Computed values

Within HSE06 hybrid DFT, ilmenite-type zinc metatitanate (space group No. 148) (uniaxial [0001] strain of +1%) is found to have a calculated minimum direct energy gap of 4.853 eV, a hole effective mass (harmonic mean over directions) of 1.346 m_0, a strain energy E_s of 0.577 meV/atom and a uniaxial tensile stress (negative in compression) of 2.234 GPa. Measurements on unstrained ZnTiO3 (R-3) find a band gap of 3.1 eV.

Within ωB97X, PdNiCa2O6 (space group No. 146) is found to have a calculated minimum direct energy gap of 7.811 eV.